DFT results

ordered PtSe0.5S0.5 (Fmmm) | DFT-PBEsol (remark: doubtful: the cell and its end members may not have kept one structure) | formation energy referenced to the P42/mmc phases of PtS and PtSe: 24.10 meV per atom